Computed values

r2SCAN, for the best-conducting or the mean polarisation gives BaIn6 (space group R-3m, no. 166) a lowest plasmon energy for the most conductive or the average polarisation of 10.85 eV. PBEsol, for the best-conducting or the mean polarisation predicts that Al5BaPd2 (space group Immm, no. 71) (wavelength: 633, thickness: 10) has a lowest plasmon energy for the most conductive or the average polarisation of 12.11 eV. r2SCAN, for the best-conducting or the mean polarisation predicts that AcAu2 (space group P6/mmm, no. 191) has a lowest plasmon energy for the most conductive or the average polarisation of 3.03 eV. r2SCAN, for the best-conducting or the mean polarisation predicts that B2 CdSr has a lowest plasmon energy for the most conductive or the average polarisation of 8.45 eV. r2SCAN, for the best-conducting or the mean polarisation gives AlPPt (space group F-43m, no. 216) a lowest plasmon energy for the most conductive or the average polarisation of 20.21 eV. r2SCAN+rVV10, for the best-conducting or the mean polarisation predicts that NiSiSr (space group Pnma, no. 62) (remark: above a zero of ε1 at 0.30 eV that is too damped to count) has a lowest plasmon energy for the most conductive or the average polarisation of 3.81 eV. r2SCAN+rVV10, for the best-conducting or the mean polarisation gives LiInI (space group I4/mmm) a lowest plasmon energy for the most conductive or the average polarisation of 3.65 eV. PBEsol, for the best-conducting or the mean polarisation predicts that GeRu2Y5 (space group I4/mcm, no. 140) (wavelength: 633, thickness: 10) (remark: above a zero of ε1 at 0.64 eV that is too damped to count) has a lowest plasmon energy for the most conductive or the average polarisation of 12.53 eV. PBEsol, for the best-conducting or the mean polarisation gives Al2OsRu (space group Fm-3m, no. 225) (wavelength: 633, thickness: 10) a lowest plasmon energy for the most conductive or the average polarisation of 2.15 eV. r2SCAN, for the best-conducting or the mean polarisation predicts that AuCsRb (space group Pnma, no. 62) has a lowest plasmon energy for the most conductive or the average polarisation of 2.16 eV. r2SCAN, for the best-conducting or the mean polarisation predicts that Bi4Cd3Li2Pb (space group P4/mmm, no. 123) has a lowest plasmon energy for the most conductive or the average polarisation of 12.27 eV. r2SCAN+rVV10, for the best-conducting or the mean polarisation gives AuF6Hg2Sb (space group P-31m, no. 162) a lowest plasmon energy for the most conductive or the average polarisation of 3.37 eV. PBEsol, for the best-conducting or the mean polarisation predicts that Pb2SnSr (space group P4/mmm, no. 123) (wavelength: 532, thickness: 10) has a lowest plasmon energy for the most conductive or the average polarisation of 12.16 eV. r2SCAN, for the best-conducting or the mean polarisation gives LiCaCd (space group Imma) a lowest plasmon energy for the most conductive or the average polarisation of 9.49 eV. PBEsol, for the best-conducting or the mean polarisation gives BaBiPt (space group P6_3/mmc, no. 194) (wavelength: 633, thickness: 10) a lowest plasmon energy for the most conductive or the average polarisation of 2.54 eV. PBE, for the best-conducting or the mean polarisation gives BaGe2Pd2 (space group I4/mmm, no. 139) (wavelength: 633, thickness: 10) a lowest plasmon energy for the most conductive or the average polarisation of 11.44 eV.